Simulation summary

an intermediate of the gas-phase ligand exchange WO2Cl2 + BBr3 → WO2BrCl + BBr2Cl, singlet, with both the old and the new bonds | ωB97X-D3(BJ) | B-Cl distance (bond that the reaction forms): 1.91 Å | B-Cl Mayer bond order (bond that the reaction forms): 0.88
transition state for conversion of BCl2NH2 and NH3 into BCl(NH2)2 and HCl by homogeneous vapor-phase protonolysis, on the S = 0 spin surface | ωB97X-D3(BJ) | B-Cl distance (breaking bond): 2.64 Å | B-Cl Mayer bond order (breaking bond): 0.40 | H-N distance (breaking bond): 1.10 Å | H-N Mayer bond order (breaking bond): 0.71 | B-N distance (forming bond): 1.55 Å | B-N Mayer bond order (forming bond): 0.97
gas-phase ligand-exchange TS for SnH3Cl + BH3 → SnH4 + BH2Cl, on the S = 0 spin surface | ωB97X-D3(BJ) | B-Cl distance (forming bond): 1.99 Å | B-Cl Mayer bond order (forming bond): 0.74